Computed values

Ag2CoSnS4 (No. 82), +0.5% biaxial strain in the (001) plane / HSE06 hybrid DFT / volume: 23.1 A^3/atom
HfO2 (No. 205) / MS2 / median energy of optical transitions: 8.698 eV
MgPd2Ag (No. 123) / r2SCAN meta-GGA / volume: 15.8 A^3/atom
Mg4ZnCdO6 (No. 5) / MACE-MPA-0 (machine-learned potential) / formation energy: -2.28 eV atom⁻¹
Nb5CrN6 (No. 12) / HSEsol (remark: not the ground state) / calculated bandgap: 0.00 eV
Ag2GeO3 (No. 9) / DFT (PBEsol) / volume: 14.7 A^3/atom
Pd4Cd3Al (No. 139) / BLYP (remark: doubtful: it includes the strain energy of another functional's geometry) / formation energy: -0.39 eV atom⁻¹
V5Te8 (No. 12) / DFT-LDA / net magnetization: 0.59 μ_B/atom